When a neutral missing Se atom in tetragonal Ca<sub>4</sub>LaAsSe<sub>4</sub> (I4/m) (Se-rich) is calculated with r2SCAN+rVV10, the defect formation energy is 5.23 eV.
When a neutral missing Fe atom in tetragonal MnFe<sub>3</sub>Al<sub>4</sub> (I4/mmm) (Fe-rich) is calculated with r²SCAN, the defect formation energy is 0.43 eV.
When a neutral missing Pt atom in rhombohedral CePt<sub>8</sub> (R32) (Pt-rich) is calculated with r²SCAN, the defect formation energy is 0.58 eV.
When a neutral missing S atom in tetragonal Li<sub>7</sub>BiS<sub>2</sub> (I4<sub>1</sub>md) (S-rich) is calculated with r2SCAN+rVV10, the defect formation energy is 4.80 eV.
When a neutral missing Al atom in trigonal Pm<sub>8</sub>Al<sub>3</sub>N<sub>6</sub> (P-3m1) (Al-rich) is calculated with r²SCAN, the defect formation energy is 1.08 eV.
We ran r²SCAN on a neutral missing O atom in tetragonal SrAcMgAsO<sub>6</sub> (P4<sub>2</sub>/mmc) (O-rich) and found that its defect formation energy is 4.65 eV.
When a neutral missing Sr atom in tetragonal Sr<sub>2</sub>ThSi<sub>4</sub>O<sub>12</sub> (P4/nbm) (Sr-rich) is calculated with r²SCAN, the defect formation energy is 10.59 eV.
We ran r²SCAN on a neutral O vacancy in AcInO3 (Pnma) (O-rich) and found that its defect formation energy is 5.02 eV.
When a neutral missing Mg atom in tetragonal Mg<sub>5</sub>Tl<sub>2</sub>In<sub>12</sub>Si<sub>5</sub>As<sub>4</sub>P<sub>20</sub> (I-42m) (Mg-rich) is calculated with r²SCAN, the defect formation energy is 3.99 eV.
We ran r²SCAN on a neutral missing Ca atom in monoclinic CaRh<sub>3</sub>As<sub>2</sub> (C2/m) (Ca-rich) and found that its defect formation energy is 3.68 eV.
When a neutral O vacancy in CsNbTeO6 (P312) (O-rich) is calculated with r²SCAN, the defect formation energy is 2.09 eV.
We ran r²SCAN on a neutral missing O atom in cubic Na<sub>3</sub>Al<sub>2</sub>V<sub>3</sub>O<sub>12</sub> (Ia-3d) (O-rich) and found that its defect formation energy is 5.55 eV.
When a neutral missing Sn atom in triclinic K<sub>8</sub>Sr<sub>8</sub>Sn<sub>8</sub>HCl<sub>38</sub>F (P1) (Sn-rich) is calculated with r2SCAN+rVV10, the defect formation energy is 0.01 eV.
When a neutral missing Te atom in rhombohedral Ca<sub>6</sub>Mg<sub>2</sub>As<sub>2</sub>Te<sub>5</sub> (R-3m) (Te-rich) is calculated with r2SCAN+rVV10, the defect formation energy is 4.55 eV.
When a neutral missing Se atom in rhombohedral Sr<sub>2</sub>Mg<sub>2</sub>As<sub>2</sub>Se (R-3m) (Se-rich) is calculated with r²SCAN, the defect formation energy is 5.15 eV.
We ran r²SCAN on a neutral O vacancy in cubic BaFeO3 (Pm-3m) (O-rich) and found that its defect formation energy is 0.83 eV.